Formula & Space group & Method & Result & lab value \\
\hline
TiSe (titanium(II) selenide) & P$\bar{6}$m2, no. 187 & DFT (r2SCAN) & density 6.16 g/cc; energy relative to competing phases -19 meV/atom; crystal binding energy relative to isolated atoms 4.89 eV/atom; density of states at the Fermi level 0.17 per eV per atom & - \\
Ag(NO3)2 & C2/c & r2SCAN+D4 & density 3.09 g/cc; energy relative to competing phases 48 meV/atom & - \\
CoNi$_2$ & Immm, no. 71 & DFT (r2SCAN) & density 9.26 g/cc; energy relative to competing phases 6 meV/atom; crystal binding energy relative to isolated atoms 4.66 eV/atom; density of states at the Fermi level 0.74 per eV per atom & - \\
SrNi5As3 & Cmcm & DFT (r2SCAN) & density 7.50 g/cc; energy relative to competing phases -61 meV/atom; crystal binding energy relative to isolated atoms 4.29 eV/atom; density of states at the Fermi level 0.51 per eV per atom & - \\
CdAlSbS & R3m, no. 160 & r2SCAN+rVV10 & density 4.51 g/cc; energy relative to competing phases 36 meV/atom; crystal binding energy relative to isolated atoms 3.29 eV/atom & - \\
Nb$_2$NiGe$_2$ & C2/m, no. 12 & DFT (r2SCAN) & density 8.56 g/cc; crystal binding energy relative to isolated atoms 5.52 eV/atom; density of states at the Fermi level 0.209 per eV per atom & - \\
NaAlMo$_2$O$_8$ (sodium aluminum molybdate) & C2/c, no. 15 & r2SCAN+rVV10 & density 3.77 g/cc; energy relative to competing phases 0 meV/atom; crystal binding energy relative to isolated atoms 5.71 eV/atom & density 3.638 g/cm³ (monoclinic, theoretical density from crystal structure) \\
Hf$_4$C$_3$Sb & P6$_3$/mmc, no. 194 & r2SCAN+rVV10 & density 12.30 g/cc; energy relative to competing phases 4 meV/atom; crystal binding energy relative to isolated atoms 7.58 eV/atom; density of states at the Fermi level 0.22 per eV per atom & - \\